First-principles data

Formula; Symmetry; Method; Remark; Magnetic moment [μB per atom]
CrRbF6; No. 148; r²SCAN+U; the magnetic order is undecided; 0.1